Calculated properties

When an O atom (bonded to 2 Ga and 1 Zn at 1.85 to 1.95 Å) in amorphous Ga-Zn oxide (Ga:Zn = 2:1) (defect-free, quenched sample 4) is calculated with LAK on r2SCAN geometries (remark: such values missed their lab check; a learned potential made the glass), the electric quadrupole coupling constant C_Q of the O-17 nucleus is 5.48 MHz.
When an O atom (bonded to 1 Ga and 2 Zn; 3.57 Å from the defect) at an O vacancy holding two H (charge +2; as one H on metal and a hydroxyl; the missing O was bonded to 2 Ga and 1 Zn; nearest metals Ga at 1.8 Å, Ga at 1.9 Å, Zn at 2.6 Å, Zn at 3.2 Å and Ga at 3.4 Å) in amorphous phase of In-Ga-Zn-O with 1:3:6 cation stoichiometry is calculated with HSE06 on r2SCAN geometries (remark: such values missed their lab check; a learned potential made the glass), the electric quadrupole coupling constant C_Q of the O-17 nucleus is 4.65 MHz.
When an O atom (bonded to 1 In, 1 Ga and 2 Zn; 3.07 Å from the defect) at an O vacancy (charge +2; the missing O was bonded to 2 In and 1 Zn; nearest metals In at 2.3 Å, In at 2.5 Å, Zn at 2.8 Å, Ga at 2.9 Å and Ga at 3.0 Å) in amorphous phase of In-Ga-Zn-O with 2:1:3 cation stoichiometry is calculated with r2SCAN meta-GGA (remark: such values missed their lab check; a learned potential made the glass), the electric quadrupole coupling constant C_Q of the O-17 nucleus is 3.33 MHz and the EFG asymmetry parameter η is 0.43.
We ran r2SCAN with semicore states on an O atom (bonded to 3 In and 1 Ga at 2.10 to 2.22 Å) in non-crystalline In-Ga oxide of metal composition In:Ga = 2:1 (melt-quench model no. 5, without defects) (remark: such values missed their lab check; a learned potential made the glass) and found that its electric quadrupole coupling constant C_Q of the O-17 nucleus is -2.26 MHz.
When an O atom (bonded to 3 In and 1 Ga; 3.19 Å from the defect) at an O vacancy holding two H (charge 0; as two H on metals; the missing O was bonded to 2 In and 1 Ga; nearest metals In at 1.8 Å, In at 2.1 Å, Ga at 2.9 Å, In at 3.2 Å and In at 3.5 Å) in amorphous phase of In-Ga-Zn-O with 10:1:1 cation stoichiometry is calculated with LAK on r2SCAN geometries (remark: such values missed their lab check; a learned potential made the glass; the sign means little, as η is near 1), the electric quadrupole coupling constant C_Q of the O-17 nucleus is -4.20 MHz.
We ran HSE06 on r2SCAN geometries on an O atom (bonded to 1 In, 1 Ga and 1 Zn; 3.40 Å from the defect) at interstitial H (charge +1; as a hydroxyl; nearest metals In at 2.3 Å, In at 2.5 Å, In at 2.6 Å, Zn at 2.7 Å and In at 2.8 Å) in amorphous phase of In-Ga-Zn-O with 3:2:1 cation stoichiometry (remark: such values missed their lab check; a learned potential made the glass) and found that its electric quadrupole coupling constant C_Q of the O-17 nucleus is 5.28 MHz.
When an O atom (bonded to 4 In; 2.42 Å from the defect) at interstitial H (charge -1; as H on metal; nearest metals In at 1.8 Å, In at 2.1 Å, In at 2.4 Å, Zn at 3.0 Å and Zn at 3.1 Å) in non-crystalline In-Zn oxide of metal composition In:Zn = 2:1 is calculated with LAK on r2SCAN geometries (remark: such values missed their lab check; a learned potential made the glass; usually not the lowest form at this charge), the electric quadrupole coupling constant C_Q of the O-17 nucleus is 2.45 MHz.
When an O atom (bonded to 1 In and 2 Ga at 1.84 to 2.12 Å) in non-crystalline In-Ga oxide of metal composition In:Ga = 1:5 (melt-quench model no. 4, without defects) is calculated with LAK on r2SCAN geometries (remark: such values missed their lab check; a learned potential made the glass), the electric quadrupole coupling constant C_Q of the O-17 nucleus is 5.05 MHz.
We ran LAK on r2SCAN geometries on an O atom (bonded to 2 Ga and 1 Zn at 1.78 to 1.89 Å) in amorphous phase of In-Ga-Zn-O with 1:2:1 cation stoichiometry (melt-quench model no. 7, without defects) (remark: such values missed their lab check; a learned potential made the glass) and found that its electric quadrupole coupling constant C_Q of the O-17 nucleus is 4.39 MHz.
When an O atom (bonded to 3 In and 1 Ga; 3.11 Å from the defect) at an O vacancy (charge 0; the missing O was bonded to 1 In and 2 Ga; nearest metals In at 1.5 Å, Ga at 1.6 Å, Ga at 2.4 Å, Zn at 2.7 Å and In at 3.4 Å) in amorphous phase of In-Ga-Zn-O with 3:1:1 cation stoichiometry is calculated with LAK on r2SCAN geometries (remark: such values missed their lab check; a learned potential made the glass), the electric quadrupole coupling constant C_Q of the O-17 nucleus is 3.47 MHz.
When an O atom (bonded to 2 Ga and 1 Zn; 3.56 Å from the defect) at an O vacancy (charge +2; the missing O was bonded to 4 Zn; nearest metals Zn at 2.3 Å, Zn at 2.5 Å, Zn at 2.7 Å, Zn at 2.7 Å and Ga at 3.3 Å) in non-crystalline Ga-Zn oxide of metal composition Ga:Zn = 1:1 is calculated with r2SCAN meta-GGA (remark: such values missed their lab check; a learned potential made the glass), the electric quadrupole coupling constant C_Q of the O-17 nucleus is 5.58 MHz and the EFG asymmetry parameter η is 0.20.
We ran LAK on r2SCAN geometries on an O atom (bonded to 3 Ga; 2.28 Å from the defect) at an O vacancy holding two H (charge +2; as one H on metal and a hydroxyl; the missing O was bonded to 1 In, 1 Ga and 1 Zn; nearest metals Ga at 2.1 Å, Zn at 2.2 Å, In at 2.7 Å, Ga at 2.8 Å and Zn at 3.1 Å) in amorphous phase of In-Ga-Zn-O with 1:4:1 cation stoichiometry (remark: such values missed their lab check; a learned potential made the glass) and found that its electric quadrupole coupling constant C_Q of the O-17 nucleus is 5.51 MHz.
When an O atom (bonded to 1 Ga and 2 Zn; 3.76 Å from the defect) at an O vacancy holding one H (charge +1; as H on metal; the missing O was bonded to 1 Ga and 3 Zn; nearest metals Zn at 1.9 Å, Ga at 2.0 Å, Zn at 2.0 Å, Zn at 2.4 Å and Zn at 3.1 Å) in non-crystalline Ga-Zn oxide of metal composition Ga:Zn = 1:5 is calculated with HSE06 on r2SCAN geometries (remark: such values missed their lab check; a learned potential made the glass), the electric quadrupole coupling constant C_Q of the O-17 nucleus is 5.42 MHz.
We ran LAK on r2SCAN geometries on an O atom (bonded to 1 Ga and 3 Zn; 2.24 Å from the defect) at interstitial H (charge -1; as a hydroxyl; nearest metals Zn at 2.2 Å, Zn at 2.4 Å, Zn at 2.4 Å, Zn at 2.4 Å and Zn at 2.7 Å) in non-crystalline Ga-Zn oxide of metal composition Ga:Zn = 1:2 (remark: such values missed their lab check; a learned potential made the glass; metals trap two of the electrons, and in HSE06 such forms are almost never as stable as charge +1; includes a lasting rearrangement of the glass) and found that its electric quadrupole coupling constant C_Q of the O-17 nucleus is -2.48 MHz.
When an O atom (bonded to 1 In and 3 Zn; 3.84 Å from the defect) at interstitial H (charge -1; as a hydroxyl; nearest metals Zn at 2.4 Å, Zn at 2.5 Å, Zn at 2.7 Å, Zn at 2.8 Å and Zn at 2.8 Å) in non-crystalline In-Zn oxide of metal composition In:Zn = 1:5 is calculated with HSE06 on r2SCAN geometries (remark: such values missed their lab check; a learned potential made the glass; it may ionize in a larger cell; metals trap two of the electrons, and in HSE06 such forms are almost never as stable as charge +1), the electric quadrupole coupling constant C_Q of the O-17 nucleus is 3.34 MHz.
We ran r2SCAN meta-GGA on an O atom (bonded to 4 Zn; 2.84 Å from the defect) at an O vacancy with one H 3.2 Å away (charge -1; as H on metal; the missing O was bonded to 4 Zn; the metals nearest to the vacant site are Zn at 1.5 Å, Zn at 1.6 Å, Zn at 2.0 Å, Zn at 2.7 Å and Zn at 3.2 Å) in non-crystalline In-Zn oxide of metal composition In:Zn = 1:3 (remark: such values missed their lab check; a learned potential made the glass; it may ionize in a larger cell; metals trap two of the electrons, and in HSE06 such forms are almost never as stable as charge +1; the sign means little, as η is near 1) and found that its electric quadrupole coupling constant C_Q of the O-17 nucleus is -2.10 MHz and its EFG asymmetry parameter η is 0.95.
When an O atom (bonded to 2 In and 1 Ga; 2.96 Å from the defect) (the lower in coupling of 2 such) at interstitial H (charge -1; as H on metal; nearest metals In at 1.8 Å, In at 2.0 Å, Ga at 3.1 Å, Ga at 3.5 Å and Ga at 3.7 Å) in non-crystalline In-Ga oxide of metal composition In:Ga = 1:1 is calculated with LAK on r2SCAN geometries (remark: such values missed their lab check; a learned potential made the glass; usually not the lowest form at this charge; the sign means little, as η is near 1), the electric quadrupole coupling constant C_Q of the O-17 nucleus is -2.68 MHz.
We ran LAK on r2SCAN geometries on an O atom (bonded to 2 Ga and 1 Zn; 2.96 Å from the defect) at an O vacancy holding two H (charge +2; as one H on metal and a hydroxyl; the missing O was bonded to 3 Ga; nearest metals Ga at 1.6 Å, Ga at 2.6 Å, Ga at 3.0 Å, Ga at 3.3 Å and Ga at 3.3 Å) in amorphous Ga-Zn oxide (Ga:Zn = 5:1) (remark: such values missed their lab check; a learned potential made the glass; the sign means little, as η is near 1) and found that its electric quadrupole coupling constant C_Q of the O-17 nucleus is 5.27 MHz.
We ran LAK on r2SCAN geometries on an O atom (bonded to 3 Ga; 2.70 Å from the defect) at an O vacancy (charge 0; the missing O was bonded to 3 Ga; nearest metals Ga at 1.6 Å, Ga at 1.8 Å, Ga at 2.1 Å, Ga at 3.1 Å and Ga at 3.3 Å) in amorphous Ga$_{2}$O$_{3}$ (remark: such values missed their lab check; a learned potential made the glass) and found that its electric quadrupole coupling constant C_Q of the O-17 nucleus is 5.55 MHz.
We ran r2SCAN meta-GGA on an O atom (bonded to 1 In and 3 Zn; 3.89 Å from the defect) at interstitial H (charge +1; as a hydroxyl; nearest metals Zn at 2.5 Å, Zn at 2.5 Å, Zn at 2.5 Å, Zn at 2.6 Å and Zn at 2.8 Å) in amorphous phase of In-Ga-Zn-O with 5:1:6 cation stoichiometry (remark: such values missed their lab check; a learned potential made the glass; includes a lasting rearrangement of the glass) and found that its electric quadrupole coupling constant C_Q of the O-17 nucleus is -2.56 MHz and its EFG asymmetry parameter η is 0.84.
We ran HSE06 on r2SCAN geometries on an O atom (bonded to 1 In and 2 Ga; 3.74 Å from the defect) at interstitial H (charge -1; as H on metal; nearest metals In at 2.0 Å, In at 2.0 Å, Ga at 2.6 Å, Zn at 3.2 Å and In at 3.3 Å) in amorphous In-Ga-Zn oxide (In:Ga:Zn = 2:3:1) (remark: such values missed their lab check; a learned potential made the glass; usually not the lowest form at this charge) and found that its electric quadrupole coupling constant C_Q of the O-17 nucleus is 6.48 MHz.
We ran r2SCAN meta-GGA on an O atom (bonded to 2 In and 1 Zn; 3.17 Å from the defect) at an O vacancy (charge 0; the missing O was bonded to 1 In, 1 Ga and 2 Zn; nearest metals Ga at 1.5 Å, Zn at 1.7 Å, Zn at 2.1 Å, In at 2.4 Å and Zn at 3.4 Å) in amorphous In-Ga-Zn oxide (In:Ga:Zn = 4:2:3) (remark: such values missed their lab check; a learned potential made the glass) and found that its electric quadrupole coupling constant C_Q of the O-17 nucleus is 4.36 MHz and its EFG asymmetry parameter η is 0.58.
We ran HSE06 on r2SCAN geometries on an O atom (bonded to 3 In and 1 Ga; 3.56 Å from the defect) at interstitial H (charge +1; as a hydroxyl; nearest metals In at 2.5 Å, In at 2.5 Å, In at 2.8 Å, In at 3.0 Å and In at 3.3 Å) in amorphous phase of In-Ga-Zn-O with 4:1:1 cation stoichiometry (remark: such values missed their lab check; a learned potential made the glass) and found that its electric quadrupole coupling constant C_Q of the O-17 nucleus is -2.93 MHz.
We ran r2SCAN meta-GGA on an O atom (bonded to 1 In, 2 Ga and 1 Zn; 2.93 Å from the defect) at an O vacancy with one H 3.6 Å away (charge -1; as H on metal; the missing O was bonded to 1 Ga and 3 Zn; the metals nearest to the vacant site are Zn at 1.2 Å, Ga at 1.6 Å, Zn at 2.4 Å, Ga at 3.0 Å and Ga at 3.5 Å) in amorphous In-Ga-Zn oxide (In:Ga:Zn = 1:3:2) (remark: such values missed their lab check; a learned potential made the glass; metals trap two of the electrons, and in HSE06 such forms are almost never as stable as charge +1) and found that its electric quadrupole coupling constant C_Q of the O-17 nucleus is -2.45 MHz and its EFG asymmetry parameter η is 0.74.